Calculated properties

formula, case, theory, remark, result
hydroxylated wurtzite ZnO(0001) (5.6 bridging OH/nm²), "bis(ethylcyclopentadienyl)ruthenium adsorbed, slab cell with a surface area of 1.08 nm²", transition-state theory on optB88-vdW//r2SCAN+rVV10, not checked against measurements; the polar slab has an unscreened field, Arrhenius activation energy for molecular desorption (250 °C) 1.10 eV; log10 of the rate constant for non-dissociative desorption in s⁻¹ at 150 °C 4.6; log10 of the rate constant for non-dissociative desorption in s⁻¹ at 250 °C 7.1; log10 of the rate constant for non-dissociative desorption in s⁻¹ at 350 °C 8.8; log10 of the rate constant for non-dissociative desorption in s⁻¹ at 450 °C 10.0
H/Si(110) (1 H on each first-layer Si), "reaction Si-H* + HfCp(NMe2)3 → Si-Hf(C5H5)(NMe2)2* + HNMe2 (HfCp(NMe2)3 = (cyclopentadienyl)tris(dimethylamido)hafnium), slab cell with a surface area of 1.25 nm²", HSE06-D3(BJ)//r2SCAN+rVV10, not checked against measurements, "reaction energy including product desorption, relative to the separated reactants -0.15 eV"
amorphous SiO₂ with 4.1 OH/nm², "reaction CoCp(CO)2 → Co(C5H5)(CO)* + CO (CoCp(CO)2 = dicarbonyl(cyclopentadienyl)cobalt) at a full inhibitor layer of bis(dimethylamino)dimethylsilane (bound by SiMe2(NMe2)2 + H* → SiC4H12N* + C2H7N; 2.1 per nm²), slab cell with a surface area of 1.45 nm²", r2SCAN+rVV10, not checked against measurements; one patch of a glass that a learned potential made; the slab has a lower form, "ΔE_rxn (separated reactants → adsorbed products) 1.44 eV; reaction energy including product desorption, relative to the separated reactants 1.64 eV"
"bare cubic TaN(100), distorted", "reaction butanal → C4H7O* + H* (by C-H scission, on the surface's metal atoms), 1.54 nm² cell, gas at 10 Pa", transition-state theory on r2SCAN+rVV10, this method missed its lab check on sticking probabilities; a bond of the adsorbed molecule is much longer than in the gas; a lower path may exist; a structure isn't fully relaxed; assumes that the H is carried off; its electronic state is in doubt; the ideal slab's distortion is peculiar to this cell; with estimated vibrations, "log10 of the net rate per site in s⁻¹ at 150 °C, ignoring competing reactions -0.7; log10 of the net rate per site in s⁻¹ at 250 °C, ignoring competing reactions 2.2; log10 of the net rate per site in s⁻¹ at 350 °C, ignoring competing reactions 3.9; log10 of the net rate per site in s⁻¹ at 450 °C, ignoring competing reactions 4.3"
amorphous HfO₂ with 6.7 OH/nm², "reaction O-H* + HfCpCl3 → O-Hf(C5H5)Cl2* + HCl (HfCpCl3 = trichloro(cyclopentadienyl)hafnium) at a full inhibitor layer of acetylacetone (enol) (bound by Hacac + OH* → C5H7O2* + H2O; 3.3 per nm²), less one molecule per cell,, surface cell area 1.19 nm², p = 10 Pa", transition-state theory on r2SCAN+rVV10, "not checked against measurements; from a constrained structure, not a true saddle; one patch of a glass that a learned potential made; the inhibitors move aside, over an unknown barrier; the true top may be higher; with estimated vibrations", "log10 of the net rate per site in s⁻¹ at 150 °C, ignoring competing reactions -6.5; log10 of the net rate per site in s⁻¹ at 250 °C, ignoring competing reactions -5.8; log10 of the net rate per site in s⁻¹ at 350 °C, ignoring competing reactions -5.3"
clean W(110), "bis(diethylamino)silane adsorbed on a full inhibitor layer of butanethiol (bound by BuSH → C4H9S* + ½ H2; 6.1 per nm²), less one molecule per cell,, slab cell with a surface area of 1.48 nm²", transition-state theory on optB88-vdW//r2SCAN+rVV10, not checked against measurements; the reference layer relaxed to a lower form; with estimated vibrations, log10 of the rate constant for non-dissociative desorption in s⁻¹ at 150 °C 10.0; log10 of the rate constant for non-dissociative desorption in s⁻¹ at 250 °C 11.7; log10 of the rate constant for non-dissociative desorption in s⁻¹ at 350 °C 12.9
bare TiN(100), "reaction C5H9O2* → C5H9O* + O* at a full inhibitor layer of pivalic acid (bound by tBuCOOH → C5H9O2* + ½ H2; 3.9 per nm²), 1.78 nm² cell", rev-vdW-DF2//r2SCAN+rVV10, r2SCAN+rVV10 missed its lab check on layers' densities and losses, activation energy 2.03 eV
clean Mo(110), "MoF6 adsorbed on a full inhibitor layer of pyridine (bound by pyridine → C5H4N* + ½ H2; 4.6 per nm²), slab cell with a surface area of 1.54 nm²", optB88-vdW//r2SCAN+rVV10, "not checked against measurements; the adsorbed precursor is ionized, so this holds only at about one per cell", molecular adsorption energy (negative if bound) -2.28 eV
unpassivated a-Al₂O₃ slab without adsorbates, "reaction Ru(tmm)(CO)3 → Ru(tmm)(CO)2* + CO (Ru(tmm)(CO)3 = tricarbonyl(trimethylenemethane)ruthenium) at a full inhibitor layer of aniline (bound by aniline → C6H6N* + H*; 2.7 per nm²), less one molecule per cell,, surface cell area 1.11 nm², p = 10 Pa", transition-state theory on HSE06-D3(BJ)//r2SCAN+rVV10, not checked against measurements; an unconfirmed saddle; one patch of a glass that a learned potential made; with estimated vibrations, "Arrhenius E_a of the reaction from the adsorbed state at 250 °C 2.06 eV; log k (base 10, k in s⁻¹) for the surface reaction from the adsorbed state at 250 °C -5.7; log10 of the backward rate constant (s⁻¹) at 250 °C 11.6; log10 of the reaction probability at 250 °C -13.9"
"amorphous Si3N4 with 4.3 NH2 and 4.3 NH per nm², carrying the product of N-H* + MoO2(acac)2 → N-MoO2(acac)* + Hacac", "reaction MoO2(acac)* + H2 → MoHO2* + Hacac, slab cell with a surface area of 2.33 nm²", r2SCAN+rVV10, one patch of a glass that a learned potential made; the precursor's own reaction is doubtful; the reference surface relaxed to a lower form; the slab has a lower form, "d_TS(H–O) of the bond formed in the reaction 1.35 Å; d_TS(Mo–H) of the bond formed in the reaction 1.92 Å; H-H separation in the transition state, bond broken in the reaction 0.91 Å; Mo-O interatomic distance at the TS geometry (shorter of two bonds broken in the reaction) 2.11 Å; molybdenum–oxygen distance in the transition state for the longer of the two such bonds broken in the reaction 2.96 Å; lower bound on the imaginary frequency along the reaction coordinate at the transition state 695 cm-1"
"model Ru native oxide: disordered RuO₂ overlayer on Ru(0001), 3.8 OH per nm²", "reaction Ru(EtCp)2 → C14H17Ru* + H* (by C-H scission; Ru(EtCp)2 = bis(ethylcyclopentadienyl)ruthenium) at a full inhibitor layer of acetic acid (bound by AcOH + OH* → C2H3O2* + H2O; 3.8 per nm²), slab cell with a surface area of 1.57 nm²", optB88-vdW//r2SCAN+rVV10, not checked against measurements; its electronic state is in doubt; one patch of a glass that a learned potential made, ΔE_rxn (separated reactants → adsorbed products) -0.30 eV
clean Ru(0001), "reaction Ru(acac)3 → Ru(acac)2* + acac* (Ru(acac)3 = tris(acetylacetonato)ruthenium) at a full inhibitor layer of bis(dimethylamino)dimethylsilane (bound by SiMe2(NMe2)2 → SiC6H17N2* + ½ H2; 1.9 per nm²), less one molecule per cell,, slab cell with a surface area of 1.57 nm²", rev-vdW-DF2//r2SCAN+rVV10, not checked against measurements, ΔE_rxn (separated reactants → adsorbed products) -0.97 eV
clean Cu(111), "dicarbonyl(cyclopentadienyl)(ethyl)ruthenium adsorbed on a full inhibitor layer of butanethiol (bound by BuSH → C4H9S* + ½ H2; 6.1 per nm²), less one molecule per cell,, surface cell area 1.48 nm², p = 10 Pa", transition-state theory on optB88-vdW//r2SCAN+rVV10, not checked against measurements; with estimated vibrations, "log10 θ_eq of the intact molecule at 250 °C, neglecting reactions -7.8"
OH-terminated a-MoO₃ (4.1 OH/nm²) as a model for molybdenum native oxide, "reaction Ru(EtCp)(dmpd) → RuC14H20* (in which its Ru-C bond parts; Ru(EtCp)(dmpd) = (2,4-dimethylpentadienyl)(ethylcyclopentadienyl)ruthenium), slab cell with a surface area of 1.46 nm²", r2SCAN+rVV10, "this method missed its lab check on barriers; a spin crossing wasn't calculated; an approximate top, which may be no true saddle; an electron probably moves on adsorption; its electronic state is in doubt; one patch of a glass that a learned potential made; the adsorbed molecule is an ion; the path was followed in a higher electronic state", activation barrier from the adsorbed state 0.82 eV
bare Co(0001), "bis(ethylcyclopentadienyl)ruthenium adsorbed on a full inhibitor layer of butylphosphonic acid (bound by BuPO3H2 → PC4H10O3* + ½ H2; 5.4 per nm²), 1.47 nm² cell, gas at 10 Pa", transition-state theory on r2SCAN+rVV10, not checked against measurements; with estimated vibrations, "log10 θ_eq of the intact molecule at 250 °C, neglecting reactions -10.5"
amorphous InGaZnO4 with 6.9 OH per nm², "reaction O-H* + MoF6 → O-MoF5* + HF (with that O pulled off the surface in the product's settled form), 1.16 nm² cell", optB88-vdW//r2SCAN+rVV10, r2SCAN+rVV10 missed its lab check on barriers; one patch of a glass that a learned potential made; other bonds change too; the slab has a lower form, transition-state energy referenced to the reactants at infinite separation -0.96 eV
wurtzite CoO(0001) with 5.7 bridging OH per nm² (a model of cobalt's native oxide), "reaction C4H9O3P* + H* → C4H10 + O3P* at a full inhibitor layer of butylphosphonic acid (bound by BuPO3H2 → PC4H10O3* + H*; 2.8 per nm²), 1.40 nm² cell", transition-state theory on r2SCAN+rVV10, this method missed its lab check on layers' densities and losses; a product that is written as adsorbed lies loose; other bonds change too; the loss may only thin the layer, "log10 of the net rate per site in s⁻¹ at 150 °C, ignoring competing reactions -18.9; log10 of the net rate per site in s⁻¹ at 250 °C, ignoring competing reactions -12.7; log10 of the net rate per site in s⁻¹ at 350 °C, ignoring competing reactions -8.4; log10 of the net rate per site in s⁻¹ at 450 °C, ignoring competing reactions -5.3"
"amorphous WO3 with 4.1 OH per nm² (a model of tungsten's native oxide), carrying the product of O-H* + Mo(cht)(CO)3 → O-Mo(CO)3(cht·H)*", "H2 adsorbed, 1.46 nm² cell, gas at 10 Pa", transition-state theory on optB88-vdW//r2SCAN+rVV10, not checked against measurements; one patch of a glass that a learned potential made; the precursor's own reaction is doubtful, "log10 θ_eq of the intact molecule at 250 °C, neglecting reactions -6.7"
hydroxylated monoclinic ZrO₂(1̄11) with 4.5 bridging OH nm⁻², "(1,3-cyclohexadiene)(p-cymene)ruthenium adsorbed, surface cell area 1.33 nm², p = 10 Pa", transition-state theory on ωB97M-V//r2SCAN+rVV10, not checked against measurements, "log10 θ_eq of the intact molecule at 250 °C, neglecting reactions -2.7"
bare Ta(110), "inhibitor layer of aniline (bound by aniline → C6H6N* + ½ H2), 1.23 nm² cell", r2SCAN+rVV10, this method missed its lab check on layers' densities and losses, coverage-dependent reaction energy per added molecule (0 to 0.8 molecules per nm²) -4.14 eV